Relaxed structures from a DFT study of C on Zn's site in Zn4SeS3 (P-43m)

They can include metastable forms and reference structures, such as a clean host or a free molecule. Learned potentials proposed many of the starting structures, and made any amorphous part.

A periodic cell (CS18Se6Zn23, charge -1, atomic moments summing to 0.7 μB), relaxed in r2SCAN with forces of up to 0.24 eV/Å left:
48
Lattice="-5.4591 -5.4591 5.4591 -5.4591 5.4591 5.4591 -5.4591 0 -10.9182" pbc="T T T"
Zn -6.829 1.483 -6.903
Zn -9.451 -1.295 -6.792
S -8.226 2.722 -5.455
Se -10.902 -5.425 -5.377
C -8.258 -2.204 -5.429
Se -5.508 0.023 -5.441
S -8.345 -3.782 -5.236
Zn -7.023 -1.29 -4.093
Zn -9.568 1.429 -4.059
Zn -12.305 -1.505 -4.046
S -10.901 -2.763 -2.776
S -5.583 -2.708 -2.75
S -2.76 -0.014 -2.705
S -8.278 0.051 -2.663
S -10.991 2.733 -2.701
S -5.48 2.706 -2.689
Zn -12.164 1.096 -1.634
Zn -6.95 -4.131 -1.43
Zn -9.581 -1.498 -1.417
Zn -4.144 -1.415 -1.417
Zn -6.908 1.41 -1.36
Zn -9.544 4.059 -1.34
S -8.206 -2.757 0.032
Se -10.925 -0.086 0.046
Se -5.508 -0.012 0.02
S -8.238 2.707 0.065
Zn -9.545 -4.073 1.428
Zn -6.88 -1.428 1.437
Zn -1.437 -1.357 1.364
Zn -9.608 1.412 1.436
Zn -4.093 1.409 1.391
Zn -6.89 4.064 1.418
Zn -12.407 -1.43 1.493
S -8.242 -0.004 2.738
S -2.742 0.054 2.713
S -5.504 2.714 2.737
S -5.446 -2.697 2.801
S -13.709 -0.091 2.795
Zn -6.829 -4.12 4.104
Zn -9.557 -1.397 4.094
Zn -6.912 1.394 4.069
Zn -4.168 4.067 4.119
S -8.221 -2.757 5.435
Se -10.949 0.013 5.485
Se -5.525 0.014 5.482
S -8.245 2.736 5.452
Zn -9.566 1.434 6.883
S -8.265 -0.088 8.115

A periodic cell (CS18Se6Zn23, charge +2), relaxed in r2SCAN with forces of up to 0.17 eV/Å left:
48
Lattice="-5.4591 -5.4591 5.4591 -5.4591 5.4591 5.4591 -5.4591 0 -10.9182" pbc="T T T"
Zn -6.842 -1.37 -9.417
S -8.205 -0.009 -8.139
Zn -6.863 1.431 -6.859
Se -10.942 -0.009 -5.425
Se -5.538 -0.022 -5.413
S -8.22 2.733 -5.436
Se -10.654 -5.281 -5.271
S -8.387 -3.074 -5.191
C -9.175 -4.373 -4.345
Zn -9.511 1.364 -4.053
Zn -12.299 -1.453 -4.018
Zn -6.841 -1.389 -3.884
S -10.938 -2.784 -2.736
S -8.226 -0.006 -2.687
S -2.666 0.048 -2.662
S -10.957 2.689 -2.704
Zn -12.292 1.238 -1.459
Zn -6.832 -3.907 -1.388
Zn -9.588 -1.461 -1.437
Zn -14.925 -1.404 -1.42
Zn -4.015 -1.339 -1.353
Zn -6.859 1.407 -1.397
Zn -9.688 3.979 -1.304
S -8.247 -2.739 0
Se -10.885 0.022 0.017
Se -5.465 0.022 0.014
S -8.172 2.794 -0.033
Zn -12.243 -1.457 1.29
Zn -9.524 -4.081 1.444
Zn -6.904 -1.374 1.364
Zn -9.46 1.436 1.397
Zn -4.082 1.421 1.429
Zn -6.849 4.122 1.402
S -13.85 0.237 2.422
S -10.943 -2.705 2.731
S -5.469 -2.737 2.665
S -8.173 0.028 2.73
S -10.845 2.757 2.754
S -5.467 2.789 2.759
Zn -9.51 -1.372 4.041
Zn -4.253 -1.315 3.954
Zn -6.846 -3.929 4.081
Zn -6.849 1.417 4.064
Se -10.955 0.028 5.387
S -8.21 -2.713 5.482
S -8.105 2.81 5.473
Zn -9.508 1.434 6.763
S -8.234 0.009 8.142

A periodic cell (CS18Se6Zn23, charge -2, atomic moments summing to 1.2 μB), relaxed in r2SCAN with forces of up to 0.17 eV/Å left:
48
Lattice="-5.4591 -5.4591 5.4591 -5.4591 5.4591 5.4591 -5.4591 0 -10.9182" pbc="T T T"
Se -5.489 -0.025 -10.815
Zn -6.829 1.477 -6.906
Zn -9.488 -1.25 -6.751
Se -5.447 0.061 -5.461
C -8.256 -2.05 -5.443
S -8.228 2.705 -5.445
S -8.288 -3.698 -5.279
Zn -6.995 -1.246 -4.152
Zn -12.293 -1.495 -4.03
Zn -9.597 1.438 -4.03
S -10.892 -2.783 -2.792
S -5.574 -2.715 -2.783
S -2.766 -0.015 -2.708
S -8.248 0.077 -2.672
S -11.027 2.704 -2.659
S -5.465 2.694 -2.693
Zn -9.528 -1.519 -1.476
Zn -12.267 1.149 -1.464
Zn -4.162 -1.425 -1.435
Zn -6.908 1.419 -1.352
Zn -9.546 4.046 -1.373
S -8.153 -2.768 0.006
Se -10.855 -0.164 0.02
Se -5.507 -0.014 0.016
S -8.243 2.706 0.07
Zn -9.512 -4.053 1.406
Zn -6.866 -1.438 1.442
Zn -1.47 -1.392 1.383
Zn -9.615 1.372 1.41
Zn -4.093 1.413 1.391
Zn -6.896 4.062 1.416
Zn -12.378 -1.425 1.463
S -8.237 -0.01 2.737
S -2.763 0.069 2.71
S -5.518 2.712 2.735
S -5.457 -2.705 2.821
S -13.689 -0.121 2.78
Zn -12.392 1.301 3.991
Zn -6.829 -4.149 4.132
Zn -9.545 -1.412 4.086
Zn -6.952 1.424 4.074
Zn -4.171 4.067 4.137
S -8.216 -2.756 5.439
Se -10.945 -0.005 5.478
Se -5.578 0.068 5.491
S -8.308 2.723 5.466
Zn -9.575 1.39 6.929
S -8.259 -0.122 8.13

A periodic cell (CS36Se12Zn47, charge -2), relaxed in r2SCAN:
96
Lattice="5.4591 10.9182 5.4591 5.4591 5.4591 -10.9182 -5.4591 10.9182 -5.4591" pbc="T T T"
Se 0.016 16.361 -16.282
S 2.684 16.391 -13.682
Zn 1.433 15.036 -12.367
Zn 4.005 12.366 -12.34
Zn 4.031 23.228 -12.338
S 2.724 19.105 -10.951
Se 5.35 11.014 -10.89
S 2.686 13.667 -10.918
Se -0.013 16.37 -10.929
Zn 4.055 14.975 -9.556
Zn 1.394 17.782 -9.562
Zn 4.047 20.423 -9.554
Zn 4.094 9.477 -9.475
Zn 1.404 12.315 -9.527
Zn 6.853 12.314 -9.51
Zn -1.423 14.989 -9.525
S 5.493 8.149 -8.276
S 2.738 5.445 -8.181
S 2.716 10.922 -8.2
S 8.179 10.925 -8.192
S -0.015 13.635 -8.19
S 5.449 13.671 -8.192
S 2.719 16.366 -8.218
S 5.462 19.107 -8.211
S 2.735 21.841 -8.202
S 5.448 24.557 -8.173
Zn 6.804 9.459 -6.952
Zn -1.218 12.058 -6.979
Zn 4.142 6.904 -6.937
Zn 1.451 9.463 -6.884
Zn 4.057 12.311 -6.88
Zn 1.386 14.984 -6.859
Zn 6.872 14.984 -6.871
Zn 4.071 17.749 -6.904
Zn 6.887 20.418 -6.872
Zn 1.414 20.458 -6.856
Zn 4.063 23.232 -6.854
S -3.099 12.624 -5.774
S -2.726 8.195 -5.471
S 2.765 8.162 -5.483
Se 5.457 10.907 -5.484
S 2.728 13.646 -5.468
S 8.157 13.625 -5.463
C -2.765 14.214 -5.495
Se 0.016 16.393 -5.456
Se 5.466 16.379 -5.465
S 2.738 19.066 -5.508
S 8.206 19.101 -5.473
Se 5.474 21.817 -5.475
Se 0.107 10.824 -5.425
Zn -1.499 14.918 -4.166
Zn 1.393 6.896 -4.089
Zn 4.052 9.52 -4.085
Zn 6.831 12.301 -4.074
Zn 4.059 14.973 -4.074
Zn 9.517 14.965 -4.094
Zn 1.41 17.773 -4.059
Zn 6.907 17.759 -4.072
Zn 4.093 20.35 -4.126
Zn -1.461 9.576 -4.014
Zn 1.407 12.327 -4.037
S 2.749 5.544 -2.778
S -0.011 8.192 -2.75
S -0.023 13.65 -2.757
S 2.751 21.703 -2.819
S 0.049 2.795 -2.652
S 5.484 8.222 -2.746
S 2.748 10.918 -2.714
S 5.456 13.65 -2.727
S 2.736 16.37 -2.731
S -0.009 19.087 -2.746
S 5.479 19.066 -2.744
Zn -1.453 12.256 -1.471
Zn 4.104 6.88 -1.416
Zn 1.381 9.508 -1.41
Zn 4.078 12.313 -1.371
Zn 1.378 14.957 -1.421
Zn 6.868 14.991 -1.395
Zn 4.053 17.774 -1.387
Zn 1.322 20.459 -1.359
Zn 1.487 4.28 -1.252
S 2.731 8.188 -0.014
Se 0.007 10.932 -0.009
Se 5.485 10.927 0.034
S 8.178 13.632 0.011
S 2.74 13.661 0.002
Se -0.002 16.382 -0.014
Se 5.453 16.372 0.007
Zn 4.047 9.511 1.394
Zn 1.418 12.307 1.395
Zn 4.096 14.952 1.446
Zn 1.39 17.804 1.387
Zn 6.868 12.345 1.498
S 2.746 10.928 2.731
S 2.718 16.383 2.707
Zn 4.166 12.267 4.112

A periodic cell (CS36Se12Zn47, charge -2), relaxed in r2SCAN:
96
Lattice="5.4591 10.9182 5.4591 5.4591 5.4591 -10.9182 -5.4591 10.9182 -5.4591" pbc="T T T"
S 2.694 16.267 -13.624
Zn 1.437 14.922 -12.322
Zn 4.064 23.309 -12.241
S 2.724 13.587 -10.887
Se 0.001 16.336 -10.945
Se 5.432 16.397 -10.938
S 2.71 19.106 -10.947
Se 5.462 21.842 -10.901
Zn 1.369 17.778 -9.57
Zn 4.137 9.469 -9.492
Zn 1.382 12.277 -9.517
Zn 6.813 12.318 -9.52
Zn -1.413 14.972 -9.546
Zn 4.036 14.979 -9.548
Zn 4.038 20.416 -9.546
S 2.747 5.463 -8.189
S 5.51 8.153 -8.246
S 2.737 10.9 -8.212
S -0.054 13.595 -8.197
S 5.428 13.674 -8.189
S 2.674 16.353 -8.215
S 5.453 19.091 -8.209
S 2.71 21.83 -8.213
S 5.447 24.543 -8.195
S 8.107 11.065 -8.034
Zn -1.368 12.001 -7.085
Zn 4.15 6.898 -6.927
Zn 1.463 9.448 -6.903
Zn 6.762 9.479 -6.888
Zn 4.03 12.32 -6.871
Zn 1.329 14.967 -6.853
Zn 6.859 14.979 -6.874
Zn 4.044 17.732 -6.917
Zn 1.382 20.43 -6.887
Zn 6.882 20.397 -6.871
Zn 4.05 23.225 -6.892
S 2.763 8.153 -5.484
Se 0.072 10.796 -5.489
S 2.687 13.65 -5.468
Se -0.015 16.418 -5.455
Se 5.444 16.375 -5.471
S 2.713 19.058 -5.526
S 8.217 19.091 -5.476
Se 5.457 21.811 -5.495
Se 5.428 10.945 -5.448
Se -5.325 11.018 -5.35
S 8.182 13.709 -5.412
C -2.696 14.267 -5.409
S -2.409 12.673 -5.158
Zn 4.077 20.342 -4.151
Zn 1.394 6.867 -4.104
Zn 4.005 9.546 -4.081
Zn 6.844 12.339 -4.077
Zn 1.292 12.351 -4.072
Zn 4.035 14.972 -4.074
Zn 9.606 15.063 -4.106
Zn 1.398 17.781 -4.053
Zn 6.896 17.757 -4.084
Zn -1.425 9.518 -4.007
Zn -1.632 15.203 -4.037
S 2.661 21.682 -2.9
S 2.75 5.511 -2.804
S 5.439 8.214 -2.771
S -0.101 13.707 -2.774
S 5.463 19.065 -2.759
S 0.058 2.738 -2.697
S 0.013 8.151 -2.735
S 2.672 10.942 -2.744
S 5.436 13.654 -2.732
S 2.708 16.361 -2.732
S -0.009 19.108 -2.728
Zn -1.489 12.267 -1.514
Zn 1.595 4.065 -1.361
Zn -1.383 6.834 -1.384
Zn 4.059 6.876 -1.432
Zn 1.367 9.516 -1.406
Zn 4.019 12.321 -1.418
Zn 1.328 14.941 -1.429
Zn 6.864 14.987 -1.429
Zn 4.034 17.767 -1.406
Zn 1.323 20.477 -1.338
Se 0.018 5.436 -0.022
S 2.709 8.188 -0.011
Se 5.423 10.91 -0.035
S 8.175 13.631 -0.028
S 2.717 13.66 -0.003
Se 5.448 16.364 -0.018
S 2.732 19.102 -0.014
Zn 4.038 9.504 1.395
Zn 1.402 12.29 1.383
Zn 6.818 12.321 1.371
Zn 4.096 14.946 1.427
Zn 1.422 17.782 1.411
S 2.741 10.923 2.732
S 2.743 16.357 2.727
Zn 4.161 12.241 4.116

A periodic cell (CS36Se12Zn47, charge +2), relaxed in r2SCAN:
96
Lattice="5.4591 10.9182 5.4591 5.4591 5.4591 -10.9182 -5.4591 10.9182 -5.4591" pbc="T T T"
Zn 1.292 14.941 -12.334
S 2.698 13.659 -10.96
Se 0.006 16.335 -10.87
S 2.722 19.062 -10.896
Zn 4.056 9.485 -9.633
Zn 1.389 12.277 -9.526
Zn -1.431 14.92 -9.49
Zn 4.036 14.96 -9.524
Zn 1.401 17.748 -9.468
Zn 4.067 20.397 -9.499
S 5.739 7.91 -8.438
S 2.775 10.849 -8.222
S 5.456 13.641 -8.2
S 2.707 16.328 -8.169
S -0.019 19.061 -8.177
S 5.452 19.051 -8.188
S 2.721 21.804 -8.207
S 5.452 24.514 -8.214
S -0.044 13.588 -8.142
Zn 4.054 6.698 -6.853
Zn 1.429 9.462 -6.892
Zn 6.956 9.454 -6.895
Zn -1.393 12.158 -6.867
Zn 4.079 12.28 -6.88
Zn 6.851 14.966 -6.866
Zn 1.391 20.406 -6.873
Zn 6.837 20.407 -6.882
Zn 4.043 23.184 -6.86
Zn 1.379 14.934 -6.834
Zn 4.04 17.737 -6.848
S 2.777 8.128 -5.506
Se 5.487 10.83 -5.536
Se 0.047 10.877 -5.456
S 2.744 13.602 -5.479
S 8.23 13.678 -5.46
Se 5.446 16.343 -5.463
S 2.688 19.055 -5.461
S 8.162 19.064 -5.462
Se 5.45 21.797 -5.463
S 2.73 24.541 -5.477
Se -0.072 16.291 -5.433
Se -5.261 11.101 -5.262
S -2.976 13.37 -5.178
Zn -1.416 9.483 -4.168
Zn 1.394 6.817 -4.071
Zn 4.085 9.475 -4.084
C -4.051 12.299 -4.056
Zn 1.453 12.288 -4.06
Zn 6.873 12.279 -4.109
Zn 4.048 14.947 -4.07
Zn 6.811 17.746 -4.062
Zn 4.042 20.377 -4.089
Zn -1.424 14.92 -3.959
Zn 9.538 14.971 -4.011
Zn 1.355 17.739 -4.046
S -2.975 11.166 -2.977
S -0.041 8.199 -2.763
S 2.751 10.869 -2.753
S 5.46 13.597 -2.773
S 8.164 16.344 -2.751
S 2.71 21.803 -2.757
S 2.699 5.39 -2.684
S 0.028 13.604 -2.736
S 2.714 16.346 -2.739
S -2.72 16.383 -2.722
S 0.002 19.137 -2.689
S 5.443 19.082 -2.731
Zn 1.287 4.026 -1.404
Zn 4.041 6.822 -1.381
Zn -1.424 6.854 -1.424
Zn 1.394 9.501 -1.426
Zn 4.072 12.279 -1.422
Zn -1.407 12.373 -1.41
Zn 1.423 14.943 -1.389
Zn 6.832 14.92 -1.42
Zn 4.06 17.726 -1.417
Zn -1.374 17.776 -1.376
Zn 1.449 20.431 -1.382
Se -0.05 10.889 -0.052
Se 0.005 5.477 0.004
S 2.72 8.183 -0.006
Se 5.455 10.885 -0.016
S 2.732 13.592 -0.009
Se -0.01 16.324 -0.009
Se 5.457 16.338 -0.01
S 2.705 19.054 -0.009
Zn 6.858 12.286 1.349
Zn 1.414 6.873 1.412
Zn 4.054 9.507 1.391
Zn 1.387 12.273 1.386
Zn 4.038 14.947 1.377
Zn 1.389 17.701 1.389
S 5.458 13.605 2.702
S 2.73 16.339 2.728
S 2.762 10.909 2.76
Zn 4.063 12.357 4.062

A periodic cell (CS36Se12Zn47), relaxed in r2SCAN:
96
Lattice="5.4591 10.9182 5.4591 5.4591 5.4591 -10.9182 -5.4591 10.9182 -5.4591" pbc="T T T"
S 2.733 16.325 -13.621
Zn 4.038 12.304 -12.329
Zn 1.387 14.98 -12.324
Zn 4.022 17.744 -12.335
Zn 4.034 23.224 -12.325
S 2.731 8.187 -10.91
Se 5.41 10.934 -10.875
S 2.725 13.637 -10.923
Se -0.014 16.367 -10.914
S 2.706 19.095 -10.93
Se 5.434 21.82 -10.929
Zn 1.417 12.298 -9.548
Zn 6.831 12.335 -9.509
Zn -1.425 14.979 -9.539
Zn 4.056 14.973 -9.536
Zn 1.391 17.77 -9.529
Zn 4.037 20.413 -9.534
Zn 4.068 9.469 -9.436
S 2.74 5.456 -8.188
S 5.456 8.133 -8.226
S 2.697 10.913 -8.173
S 8.134 10.916 -8.181
S 0 13.649 -8.201
S 5.444 13.663 -8.173
S 2.716 16.36 -8.197
S 5.449 19.098 -8.195
S 2.724 21.826 -8.194
S 8.176 21.817 -8.192
S 5.458 24.547 -8.195
Zn -1.108 11.959 -7.177
Zn 4.099 6.893 -6.887
Zn 6.764 9.44 -6.9
Zn 1.416 9.457 -6.856
Zn 4.061 12.288 -6.858
Zn 6.862 14.986 -6.859
Zn 4.054 17.756 -6.88
Zn 1.382 20.442 -6.864
Zn 6.855 20.409 -6.859
Zn 4.051 23.226 -6.876
Zn 1.419 14.971 -6.841
Se 5.469 10.915 -5.452
S 2.729 13.634 -5.456
S 8.207 13.669 -5.456
Se -0.031 16.362 -5.482
Se 5.45 16.375 -5.462
S 2.699 19.069 -5.484
Se 5.448 21.819 -5.468
S 2.73 8.165 -5.439
Se 0.016 10.857 -5.416
Se -5.394 10.971 -5.436
C -2.865 14.006 -5.388
S -3.089 12.518 -5.035
Zn 1.399 6.84 -4.052
Zn 4.045 9.524 -4.068
Zn 6.872 12.325 -4.06
Zn -1.486 15.032 -4.094
Zn 4.056 14.971 -4.068
Zn 9.555 15.005 -4.05
Zn 1.381 17.744 -4.06
Zn 6.874 17.758 -4.067
Zn 4.061 20.355 -4.112
Zn -1.447 9.471 -3.996
Zn 1.384 12.344 -4.043
S -0.067 13.664 -2.766
S 2.691 21.765 -2.788
S 0.054 2.759 -2.678
S 2.74 5.453 -2.709
S 0.007 8.158 -2.717
S 5.453 8.196 -2.737
S 2.705 10.923 -2.732
S 5.449 13.64 -2.733
S 2.715 16.357 -2.735
S -0.018 19.084 -2.744
S 5.45 19.071 -2.73
Zn 4.056 6.896 -1.403
Zn 1.383 9.515 -1.396
Zn 4.039 12.314 -1.407
Zn 1.37 14.959 -1.412
Zn 6.851 14.979 -1.425
Zn 4.048 17.742 -1.39
Zn 1.344 20.395 -1.37
Zn 1.419 4.146 -1.314
S 2.719 8.195 0.01
Se 0.003 10.928 0.004
Se 5.454 10.933 0.008
S 8.183 13.649 -0.017
S 2.729 13.652 0.001
Se 5.463 16.357 0.008
S 2.723 19.082 -0.002
Zn 4.05 9.531 1.405
Zn 1.412 12.316 1.407
Zn 6.85 12.356 1.393
Zn 4.075 14.962 1.422
Zn 1.388 17.748 1.389
S 2.743 10.933 2.745
Zn 4.09 12.321 4.086

A periodic cell (CS36Se12Zn47, charge -3, atomic moments summing to 0.5 μB), relaxed in r2SCAN with forces of up to 0.11 eV/Å left:
96
Lattice="5.4591 10.9182 5.4591 5.4591 5.4591 -10.9182 -5.4591 10.9182 -5.4591" pbc="T T T"
Zn 1.451 17.895 -14.821
Zn 3.897 18.13 -12.388
Zn 1.312 14.653 -12.263
Se 0.079 16.309 -10.992
S 2.753 13.456 -10.836
S 2.697 19.239 -10.823
Zn -1.305 14.919 -9.581
Zn 4.119 14.947 -9.627
Zn 1.509 17.771 -9.603
Zn 4.099 9.423 -9.509
Zn 1.418 12.177 -9.458
Zn 4.08 20.381 -9.504
S 5.474 13.591 -8.258
S -0.001 19.05 -8.267
S 5.445 8.261 -8.16
S 2.745 10.829 -8.171
S 0.022 13.564 -8.201
S 2.766 16.303 -8.242
S 5.524 19.05 -8.206
S 2.712 21.798 -8.205
S 5.383 24.415 -8.244
Zn 4.164 6.843 -6.983
Zn 1.442 14.924 -6.908
Zn 6.883 14.883 -6.937
Zn 4.09 17.704 -6.933
Zn 1.391 20.359 -6.944
Zn 6.91 20.363 -6.884
Zn 4.022 23.13 -6.871
Zn 1.433 9.448 -6.849
Zn 4.152 12.207 -6.842
Zn -1.409 12.274 -6.84
Se 5.59 10.753 -5.645
S 2.787 8.102 -5.506
Se -0.011 10.832 -5.453
S 2.741 13.562 -5.52
S 8.213 13.581 -5.519
S -2.698 13.668 -5.538
Se 0.036 16.348 -5.541
Se 5.496 16.307 -5.518
S 8.226 19.037 -5.505
S 2.758 19.054 -5.527
Se 5.485 21.758 -5.49
S 2.753 24.511 -5.478
Se -5.353 10.89 -5.419
Zn -1.276 9.169 -4.212
Zn 4.144 9.55 -4.194
Zn 6.815 12.178 -4.202
Zn 1.537 6.733 -4.13
Zn 1.386 12.275 -4.058
Zn 4.077 14.884 -4.146
Zn 9.541 14.919 -4.141
Zn -1.404 15.002 -4.078
Zn 1.415 17.734 -4.125
Zn 6.91 17.698 -4.109
Zn 4.078 20.361 -4.109
S 2.821 5.368 -2.783
S 0.157 7.983 -2.772
S 2.751 10.854 -2.786
C -2.646 11.707 -2.757
S 5.479 13.571 -2.796
S 0.121 13.735 -2.788
S 2.789 16.328 -2.829
S 8.22 16.298 -2.772
S 5.513 19.048 -2.785
S 0.041 19.063 -2.772
S 2.763 21.775 -2.765
S -2.717 16.308 -2.749
S -2.373 10.028 -2.455
Zn 4.082 6.844 -1.453
Zn 4.067 12.255 -1.458
Zn 6.889 14.888 -1.477
Zn -1.41 17.669 -1.499
Zn 4.126 17.671 -1.512
Zn 1.439 4.031 -1.442
Zn -1.343 6.785 -1.407
Zn 1.376 9.501 -1.435
Zn 1.472 14.983 -1.426
Zn 1.409 20.396 -1.421
S 2.736 8.158 -0.052
Se -0.051 10.959 -0.136
Se 5.512 16.297 -0.056
S 2.747 18.941 -0.147
Se 0.037 5.393 -0.013
Se 5.485 10.863 -0.041
S 2.769 13.597 -0.032
Se 0.026 16.33 -0.027
Zn 1.385 12.22 1.313
Zn 1.494 6.764 1.413
Zn 4.079 9.453 1.356
Zn 6.877 12.26 1.378
Zn 4.098 14.916 1.368
Zn 1.423 17.709 1.362
S 2.763 10.865 2.687
S 5.484 13.583 2.71
S 2.769 16.324 2.697
Zn 4.124 12.204 4.069

A periodic cell (CS36Se12Zn47, charge -1, atomic moments summing to 0.7 μB), relaxed in r2SCAN:
96
Lattice="5.4591 10.9182 5.4591 5.4591 5.4591 -10.9182 -5.4591 10.9182 -5.4591" pbc="T T T"
Se 0.084 16.428 -16.283
S 2.711 16.303 -13.634
Zn 3.999 17.709 -12.376
Zn 4.054 12.293 -12.319
Zn 1.431 14.952 -12.34
Zn 4.042 23.241 -12.293
S 2.753 8.17 -10.915
Se 5.433 10.913 -10.898
S 2.726 13.608 -10.903
Se 0.003 16.342 -10.933
S 2.724 19.092 -10.938
Zn 1.391 17.764 -9.56
Zn 4.109 9.45 -9.45
Zn 1.408 12.28 -9.532
Zn 6.831 12.317 -9.512
Zn -1.416 14.975 -9.548
Zn 4.051 14.968 -9.542
Zn 4.042 20.411 -9.537
S 2.747 5.445 -8.181
S 5.504 8.128 -8.245
S 2.722 10.9 -8.189
S -0.019 13.625 -8.202
S 5.441 13.654 -8.183
S 2.706 16.355 -8.206
S 5.456 19.093 -8.197
S 2.724 21.819 -8.195
S 5.459 24.53 -8.19
S 8.141 10.957 -8.137
Zn -1.221 12.007 -7.112
Zn 4.138 6.888 -6.914
Zn 6.784 9.444 -6.903
Zn 1.438 9.455 -6.875
Zn 4.06 12.287 -6.859
Zn 1.386 14.965 -6.852
Zn 6.865 14.97 -6.869
Zn 4.064 17.739 -6.891
Zn 1.383 20.431 -6.872
Zn 6.879 20.389 -6.853
Zn 4.065 23.213 -6.876
S 2.75 8.153 -5.469
Se 5.465 10.91 -5.454
S 2.714 13.63 -5.467
C -2.745 14.17 -5.452
Se 0.001 16.392 -5.469
Se 5.462 16.367 -5.462
S 2.715 19.062 -5.502
Se 5.459 21.803 -5.471
S 2.725 24.543 -5.473
Se 0.029 10.821 -5.448
S 8.19 13.662 -5.441
S -2.828 12.596 -5.264
Zn 1.4 6.849 -4.091
Zn 4.036 9.521 -4.077
Zn 1.349 12.332 -4.068
Zn 6.863 12.311 -4.065
Zn 4.051 14.964 -4.077
Zn 9.575 15.005 -4.077
Zn -1.519 15.085 -4.097
Zn 6.896 17.752 -4.064
Zn 4.066 20.348 -4.122
Zn -1.456 9.481 -3.994
Zn 1.403 17.768 -4.048
S 2.755 5.49 -2.764
S 5.456 8.197 -2.756
S -0.084 13.662 -2.783
S 2.689 21.722 -2.817
S 0.056 2.742 -2.67
S 0.012 8.145 -2.734
S 2.696 10.92 -2.74
S 5.447 13.637 -2.734
S 2.718 16.348 -2.733
S -0.018 19.085 -2.737
S 5.46 19.065 -2.738
Zn 4.07 6.881 -1.415
Zn 1.373 9.506 -1.405
Zn 4.033 12.31 -1.409
Zn 1.351 14.931 -1.432
Zn 6.862 14.971 -1.423
Zn 4.047 17.746 -1.393
Zn 1.491 4.146 -1.344
Zn 1.305 20.429 -1.342
S 2.717 8.181 -0.006
Se 0.001 10.927 0
Se 5.446 10.918 -0.004
S 2.726 13.651 0.001
Se 5.456 16.348 -0.003
Se -0.008 16.354 -0.008
S 2.721 19.081 -0.011
Zn 4.04 9.508 1.395
Zn 1.413 12.303 1.405
Zn 6.844 12.332 1.408
Zn 4.09 14.945 1.435
Zn 1.399 17.75 1.395
S 2.747 10.921 2.74
S 2.73 16.348 2.73
Zn 4.134 12.256 4.12

A periodic cell (CS36Se12Zn47, charge +1, atomic moments summing to 0.6 μB), relaxed in r2SCAN:
96
Lattice="5.4591 10.9182 5.4591 5.4591 5.4591 -10.9182 -5.4591 10.9182 -5.4591" pbc="T T T"
Zn 4.03 12.297 -12.303
Zn 1.259 14.958 -12.319
Zn 4.025 17.881 -12.339
Zn 4.042 23.228 -12.298
S 2.695 13.693 -10.964
Se 5.388 16.395 -10.957
S 2.738 8.193 -10.889
Se 5.429 10.913 -10.87
Se -0.038 16.389 -10.912
S 2.672 19.107 -10.922
Se 5.443 21.814 -10.916
Zn 1.369 12.342 -9.53
Zn 6.861 12.325 -9.503
Zn -1.432 14.967 -9.521
Zn 4.036 14.978 -9.515
Zn 1.387 17.755 -9.504
Zn 6.846 17.758 -9.509
Zn 4.036 20.409 -9.524
Zn 4.051 9.503 -9.418
S 2.742 5.472 -8.165
S 0.015 8.172 -8.185
S 5.411 8.177 -8.181
S 2.702 10.969 -8.189
S -0.05 13.642 -8.171
S 5.464 13.671 -8.183
S 2.695 16.352 -8.169
S 5.437 19.083 -8.186
S 2.72 21.821 -8.194
S 8.183 21.806 -8.179
S 5.459 24.514 -8.207
S 8.139 10.912 -8.145
S 8.241 16.409 -8.131
Zn 4.054 6.936 -6.851
Zn 1.435 9.499 -6.874
Zn 6.735 9.483 -6.872
Zn -1.369 12.212 -6.891
Zn 4.033 17.756 -6.851
Zn 1.384 20.412 -6.872
Zn 6.847 20.4 -6.857
Zn 4.066 12.328 -6.849
Zn 1.363 14.956 -6.832
Zn 6.869 14.999 -6.845
Zn 9.555 17.86 -6.809
Zn 4.041 23.193 -6.848
Se 0.037 10.892 -5.461
S 2.716 13.647 -5.454
Se 5.45 16.375 -5.451
S 2.692 19.072 -5.453
Se 5.463 21.818 -5.461
S 2.728 24.555 -5.475
Se 0.006 5.443 -5.446
S 2.707 8.183 -5.405
Se 5.465 10.958 -5.427
S 8.259 13.725 -5.434
Se -0.099 16.307 -5.427
Se -5.156 11.049 -5.313
S -2.858 13.283 -5.275
C -3.636 11.926 -4.432
Zn -1.367 9.464 -4.134
Zn 1.422 12.304 -4.056
Zn 6.891 12.354 -4.058
Zn 4.046 14.97 -4.066
Zn 1.346 17.741 -4.054
Zn 6.864 17.755 -4.058
Zn 4.073 20.386 -4.086
Zn 1.383 6.841 -4.021
Zn 4.064 9.531 -4.05
Zn 9.568 15.021 -3.967
Zn -1.451 14.942 -3.93
S -2.858 11.077 -3.071
S 2.736 21.798 -2.766
S 2.694 5.4 -2.669
S -0.041 8.187 -2.71
S 5.431 8.157 -2.718
S 2.72 10.913 -2.712
S 0.027 13.643 -2.722
S 5.456 13.654 -2.732
S 2.716 16.368 -2.733
S -0.018 19.113 -2.707
Zn 1.257 4.055 -1.4
Zn 4.02 6.852 -1.373
Zn 1.373 9.524 -1.397
Zn 4.061 12.315 -1.412
Zn 1.422 14.979 -1.374
Zn 6.851 14.972 -1.411
Zn 4.081 17.738 -1.421
Zn 1.442 20.393 -1.427
S 2.71 8.213 0.02
Se 5.456 10.907 -0.014
S 2.726 13.622 0.01
S 2.733 19.059 -0.018
Zn 4.059 9.538 1.409
Zn 6.875 12.284 1.36
Zn 4.041 14.967 1.388
Zn 1.41 17.724 1.384
S 5.468 13.614 2.699
